Simulation summary

r2SCAN meta-GGA run on Ca1 Cu2 Ga2 (#129) finished: resistivity times mean free path along worst axis = 22.5 ×10⁻¹⁶ Ω m²
r2SCAN meta-GGA run on Ca2 Sn3 Zn6 (#189) finished: resistivity times mean free path along worst axis = 46.4 ×10⁻¹⁶ Ω m²
r2SCAN meta-GGA run on Ga1 Ni4 Y1 (#65) finished: resistivity times mean free path along worst axis = 15.8 ×10⁻¹⁶ Ω m²
r2SCAN meta-GGA run on Al3 Pt4 Zr1 (#166) finished: resistivity times mean free path along worst axis = 21.2 ×10⁻¹⁶ Ω m²
r2SCAN meta-GGA run on Ni2 Si4 Y3 (#12) finished: resistivity times mean free path along worst axis = 38.8 ×10⁻¹⁶ Ω m²
r2SCAN meta-GGA run on RhCu5 (Cmmm) finished: resistivity times mean free path along worst axis = 14.4 ×10⁻¹⁶ Ω m²
r2SCAN meta-GGA run on Ag1 N1 Sc2 Y1 (#123) finished: resistivity times mean free path along worst axis = 33.8 ×10⁻¹⁶ Ω m², spin polarisation of current = -59 %
r2SCAN meta-GGA run on Ir1 Pd5 Sc6 (#65) finished: resistivity times mean free path along worst axis = 10.7 ×10⁻¹⁶ Ω m²